First-principles data

Na₂Mg₃P₂S (space group P4/mmm) (-2.4% (001) biaxial strain) was studied in SevenNet-0 (machine-learned potential), where its energy relative to the unstrained structure equals 8.440 meV per atom and its mean in-plane normal stress in the tension-positive convention equals -3.082 GPa.
rock-salt caesium iodide (+3% (111) biaxial strain) was studied in PET-MAD-S 1.6+D3(BJ) (machine-learned potential), where its energy relative to the unstrained structure equals 2.921 meV per atom and its mean in-plane normal stress in the tension-positive convention equals 0.289 GPa.
orthorhombic PtSi (space group Pnma) (+3.6% shear strain between [100] and [001]) was studied in PET-OMat-S (machine-learned potential), where its energy relative to the unstrained structure equals 5.883 meV per atom and its shearing stress equals 3.415 GPa.
Within MACE-MPA-0 (machine-learned potential), ZrTi2N3 (space group I4/mmm) (-4.5% uniaxial strain along [100], other dimensions held) is found to have an energy relative to the unstrained structure of 31.92 meV per atom and a σ_uniaxial (tensile > 0) of -22.39 GPa.
Within non-SCC DFTB (tight binding), silicon(IV) oxide (space group C2) (uniaxially strained by -2% along [010]) is found to have an energy relative to the unstrained structure of 1.540 meV per atom and a σ_uniaxial (tensile > 0) of -1.494 GPa.
Within LDA, an ultrathin sheet of gallium monotelluride (ε_biax = +2.4% in plane) is found to have an energy relative to the unstrained structure of 9.270 meV per atom and a mean normal membrane stress (tension positive) of 1.747 N/m.
AlBaSiH (space group P3m1) (+1% (0001) biaxial strain) was studied in GGA-PBE, where its energy relative to the unstrained structure equals 1.703 meV per atom and its mean in-plane normal stress in the tension-positive convention equals 1.327 GPa.
Within MACE-MPA-0 (machine-learned potential), NiPtCoMn (space group Imma) (-3% (001) biaxial strain) is found to have an energy relative to the unstrained structure of 32.89 meV per atom and a mean in-plane normal stress in the tension-positive convention of -13.98 GPa.
Within GGA-PBEsol, AlIn₃Cu₄O₈ (space group P2/m) (uniaxially strained by +1% along [001]) is found to have an energy relative to the unstrained structure of 0.915 meV per atom and a σ_uniaxial (tensile > 0) of 2.404 GPa.
MnFe2Co2Ni7 (space group Amm2) (-3.6% biaxial strain in the (001) plane, other dimensions held) was studied in MEAM (force field), where its energy relative to the unstrained structure equals 45.12 meV per atom and its mean in-plane normal stress in the tension-positive convention equals -19.55 GPa.
antifluorite dilithium selenide (space group Fm3̄m) (+0.5% (110) biaxial strain) was studied in GGA-PBE, where its energy relative to the unstrained structure equals 0.148 meV per atom and its mean in-plane normal stress in the tension-positive convention equals 0.382 GPa.
Na3OI (space group Pm-3m) (-2.4% biaxial strain in the (001) plane) was studied in LDA, where its energy relative to the unstrained structure equals 5.993 meV per atom and its mean in-plane normal stress in the tension-positive convention equals -2.186 GPa.
Within PBE+D3, In₈P₇As (space group R3) (uniaxially strained by -3.6% along [0001]) is found to have an energy relative to the unstrained structure of 8.679 meV per atom and a σ_uniaxial (tensile > 0) of -3.159 GPa.
AuCu3-type ScIn3 (space group Pm-3m) (-1.5% biaxial strain in the (111) plane) was studied in PET-OMat-S (machine-learned potential), where its energy relative to the unstrained structure equals 2.929 meV per atom and its mean in-plane normal stress in the tension-positive convention equals -1.397 GPa.
Within MACE-MPA-0 (machine-learned potential), W₃NbCN₃ (space group Cm) (-1.5% (001) biaxial strain) is found to have an energy relative to the unstrained structure of 10.21 meV per atom and a mean in-plane normal stress in the tension-positive convention of -10.80 GPa.
Within PET-OMat-S (machine-learned potential), In₂AuAg₅ (space group C222) (uniaxially strained by -0.8% along [010]) is found to have an energy relative to the unstrained structure of 0.129 meV per atom and a σ_uniaxial (tensile > 0) of -0.174 GPa.
Ag₂NaPS₄ (space group I4̄2m) (uniaxially strained by -3.6% along [001]) was studied in MACE-MPA-0 (machine-learned potential), where its energy relative to the unstrained structure equals 1.227 meV per atom and its σ_uniaxial (tensile > 0) equals -0.450 GPa.
InTe (space group P63/mmc) (-3.6% biaxial strain in the (0001) plane, other dimensions held) was studied in PET-OMAD-S+D3(BJ) (machine-learned potential), where its energy relative to the unstrained structure equals 20.46 meV per atom and its mean in-plane normal stress in the tension-positive convention equals -3.031 GPa.
Within GGA-PBEsol, Sn₂InLiO₆ (space group Pmm2) (-0.5% (001) biaxial strain) is found to have an energy relative to the unstrained structure of 0.579 meV per atom and a mean in-plane normal stress in the tension-positive convention of -1.108 GPa.
cuprite red copper oxide (uniaxially strained by +1.5% along [110]) was studied in GGA-PBEsol, where its energy relative to the unstrained structure equals 0.063 meV per atom and its σ_uniaxial (tensile > 0) equals 0.132 GPa.
Within GGA-PBE, Mg₂CaLi (space group P4/mmm) (+2.4% (001) biaxial strain) (remark: doubtful) is found to have an energy relative to the unstrained structure of 4.115 meV per atom.
Within PET-OMat-S+D3(BJ) (machine-learned potential), Sn₄ZrS₈Se₂ (space group P3m1) ((0001) biaxial strain, ε_∥ = +1.5%, ε_⊥ = 0) is found to have an energy relative to the unstrained structure of 5.038 meV per atom and a mean in-plane normal stress in the tension-positive convention of 2.224 GPa.
WMoO6 (space group P4cc) (-2.25% biaxial strain in the (001) plane) was studied in PET-OMat-S (machine-learned potential), where its energy relative to the unstrained structure equals 7.032 meV per atom and its mean in-plane normal stress in the tension-positive convention equals -3.900 GPa.
thallium pyrovanadate (space group P3̄m1) (uniaxially strained by +1% along [11̄00]) was studied in PET-MAD-S 1.6 (machine-learned potential), where its energy relative to the unstrained structure equals 0.204 meV per atom and its σ_uniaxial (tensile > 0) equals 0.324 GPa.
Within rigid-ion Morse (force field), Sc2GeSiO7 (space group Cm) (+1.6% biaxial strain in the (001) plane, other dimensions held) is found to have an energy relative to the unstrained structure of 6.500 meV per atom and a mean in-plane normal stress in the tension-positive convention of 5.146 GPa.
Within MACE-MPA-0 (machine-learned potential), an ultrathin sheet of In₃ScBi₂Sb₂Te₁₂ (ε_biax = -1.5% in plane) is found to have an energy relative to the unstrained structure of 3.148 meV per atom and a mean normal membrane stress (tension positive) of -1.080 N/m.
Within MACE-MPA-0 (machine-learned potential), PbSi3Ge4 (space group P3m1) (-4.5% biaxial strain in the (0001) plane, other dimensions held) is found to have an energy relative to the unstrained structure of 49.46 meV per atom and a mean in-plane normal stress in the tension-positive convention of -8.194 GPa.
4H-carborundum (+4.5% (0001) biaxial strain) was studied in GGA-PBEsol, where its energy relative to the unstrained structure equals 70.39 meV per atom and its mean in-plane normal stress in the tension-positive convention equals 22.21 GPa.
Fe₃O₅ (space group Amm2) (shear strain of +4.5% between the [010] and [100] directions) was studied in MACE-MPA-0 (machine-learned potential) (remark: doubtful), where its energy relative to the unstrained structure equals 6.004 meV per atom and its shearing stress equals 3.540 GPa.
Al₂YLaS₆ (space group R32) (-2.4% (0001) biaxial strain) was studied in GGA-PBEsol, where its energy relative to the unstrained structure equals 13.17 meV per atom and its mean in-plane normal stress in the tension-positive convention equals -4.564 GPa.
Within PET-OMat-S (machine-learned potential), Mn2IrCu (space group Pmmm) (+2.4% uniaxial strain along [100]) is found to have an energy relative to the unstrained structure of 4.108 meV per atom and a σ_uniaxial (tensile > 0) of 4.003 GPa.
Within PET-OMAD-S (machine-learned potential), Ge2Si (space group P3m1) (-2% uniaxial strain along [11-20]) is found to have an energy relative to the unstrained structure of 3.413 meV per atom and a σ_uniaxial (tensile > 0) of -2.513 GPa.